First-principles data

KBaAuS2 (space group P2/c) by r2SCAN+rVV10 -> m* of holes at 6° from the a-axis 0.80 m₀, hole effective mass along [010] 1.6 m₀, hole mass 6° off the ab-plane normal 3.7 m₀
KAgY₂F₈ (space group #47) by r2SCAN meta-GGA -> hole effective mass along [010] 4.5 m₀, hole effective mass along [100] 46 m₀
ScInSnBr₆ (space group #149) by r2SCAN+rVV10 -> effective mass of holes in the a–b plane 1.0 m₀, m*h,∥c 3.3 m₀
CaMgP₂O₇ (space group #2) by r2SCAN meta-GGA -> m*h (15° off [11̄1]) 4.6 m₀, m*h (18° off [011]) 17 m₀, m*h (14° off [111̄]) 31 m₀
Rb₃Ag₃MgBr₈ (space group #166) by r2SCAN+rVV10 -> effective mass of holes in the a–b plane 2.1 m₀, m*h,∥c 6.0 m₀
CsKCoBr4 (space group P21/m) by r2SCAN+U+rVV10 -> hole effective mass along [010] 2.3 m₀, hole effective mass along [100] 4.7 m₀, out-of-plane hole effective mass (⊥ ab) 19 m₀
Pr5O4(TeO3)2Br3 (space group C2/m) by r2SCAN meta-GGA -> hole effective mass along [010] 0.93 m₀, effective mass of holes at 8° to the bc-plane normal 24 m₀
C₅H₂Cl₃N (space group #14) by r2SCAN+rVV10 -> hole effective mass along [100] 2.2 m₀, hole effective mass along [010] 6.1 m₀
SrPdO₃ (space group #167) by r2SCAN meta-GGA -> effective mass of holes in the a–b plane 2.0 m₀, m*h,∥c 1.5 m₀
CuZnCoF₆ (space group #15) by r2SCAN+U -> hole mass 3° off the ab-plane normal 7.7 m₀
CuZnF₄ (space group #65) by r2SCAN meta-GGA -> m*h,∥c 1.9 m₀
RbZn2(BO3)Br2 (space group R32) by r2SCAN meta-GGA -> effective mass of holes in the a–b plane 1.7 m₀
Na₃Y₂USe₆ (space group #12) by r2SCAN+rVV10 -> hole effective mass along [100] 11 m₀, hole effective mass along [010] 12 m₀
Rb₄CuCo₂O₇ (space group #2) by r2SCAN+U -> m*h (2° off [011]) 3.9 m₀
Rb₂NaGaBi₂ (space group #72) by r2SCAN+rVV10 -> hole effective mass along [100] 0.32 m₀, m*h,∥c 1.3 m₀, hole effective mass along [010] 22 m₀
NaAgUSe₃ (space group #63) by r2SCAN+rVV10 -> hole effective mass along [100] 1.9 m₀, m*h,∥c 2.0 m₀, hole effective mass along [010] 4.4 m₀